crystal & system & theory & remark & result \\
\hline
bare Ru(0001) & band of the Mo-Cl stretch of Cl bonded to Mo and Ru (mixed with the Ru-Cl stretch of Cl bonded to Mo and Ru; one mode per cell) at the reacting site after the step MoO2Cl2 → MoOCl2* + O*, 1.0 nm² cell & rev-vdW-DF2 & such values missed their lab check in r2SCAN+rVV10; the product may have lower forms & harmonic frequency 307 cm⁻¹ \\
melt-quenched amorphous InGaZnO$_4$ (quench rate 270 K/ps) & O atom (bonded to 1 In, 1 Ga and 2 Zn; 3.58 Å from the defect) at an O vacancy (charge 0; the missing O was bonded to 1 In, 1 Ga and 2 Zn; nearest metals Ga at 1.7 Å, In at 1.8 Å, Zn at 2.5 Å, Zn at 2.6 Å and Ga at 3.4 Å) & HSE06 on r²SCAN geometries & such values missed their lab check; a learned potential made the glass & ¹⁷O quadrupolar coupling constant C_Q -1.71 MHz \\
gaseous HfCl3(acac)⁻ & doublet, anion of: (acetylacetonato)trichlorohafnium & ωB97X-D3(BJ) & - & zero-point vibrational energy 3.112 eV \\
clean monoclinic HfO$_2$($\bar{1}$11) surface & surface O atom (bonded to 2 Hf, and to Hf of the adsorbate; level with the adsorbate-free surface's top heavy atom) beside the adsorbed product of the step HfCl4 → HfCl3* + Cl*, coverage 0.76 per nm² & r²SCAN+rVV10 & the product may have lower forms & shortest O–Hf bond length 2.09 Å; longest O–Hf bond length 2.24 Å; oxygen–hafnium bond distance to the adsorbate 1.95 Å \\
CH$_3$CH$_2$CH$_2$ adsorbed on the W(110) surface & - & optB88-vdW//rev-vdW-DF2 & the same calculation in rev-vdW-DF2 missed its lab check & formation energy ΔE$_f$ with respect to gaseous CH$_4$ and H$_2$ 0.99 eV \\
planar-constrained hexagonal h-GaN with 33.3% of the cations replaced by Sc & clamped to the wurtzite phase's (0001) plane at +1% biaxial strain, one quasi-random Ga32Sc16N48 cell & r²SCAN+rVV10 & not checked against measurements & a lattice parameter 3.332 Å; unit-cell edge c 4.755 Å \\
W interstitial in a-Ta$_{50}$Si$_{20}$N$_{30}$ & relaxed from the largest voids, mean over sites & PBEsol on r²SCAN geometries & the same calculation in r2SCAN missed its lab check; a learned potential made the glass; the glass settled further at some sites; single hops understate the barrier to diffusion & lowest barrier for a single hop 1.61 eV; saddle-point energy of the lowest-barrier hop relative to bulk W 2.41 eV \\
reaction AlH3(N(CH3)3)* → AlH2(N(CH3)3)* + H* on Al-terminated RuAl(100) precovered with 22.3 Ru per nm² & 1.07 nm² cell & harmonic transition-state theory on r²SCAN+rVV10//rev-vdW-DF2 & the same calculation in rev-vdW-DF2 missed its lab check on clean surfaces' barriers; may include the slab's own magnetism; the layer is metastable; may be too fast, as any rise to the separated fragments isn't counted & log10 of the reaction probability per incident gas molecule at 300 °C 0.0 \\